Task: estimate the r2SCAN with HSE06 band edges result for Gaᵢ in hexagonal Ga₂S₃ (space group P6₁, No. 169) (under the most favorable growth conditions for the defect).
Answer: formation energy with Fermi level at valence band top (charge +3) -2.28 eV, formation energy with Fermi level at valence band top (charge +2) -0.54 eV, formation energy with Fermi level at valence band top (charge +1) 0.90 eV, formation energy with Fermi level at valence band top (charge 0) 2.85 eV, formation energy with Fermi level at valence band top (charge -1) 5.47 eV and formation energy with Fermi level at valence band top (charge -2) 8.76 eV

Task: estimate the r2SCAN with HSE06 band edges result for O(N) in AlGa₃N₄ (space group P-43m, No. 215) (under the most favorable growth conditions for the defect).
Answer: formation energy with Fermi level at valence band top (charge +1) -1.56 eV and formation energy with Fermi level at valence band top (charge 0) 2.04 eV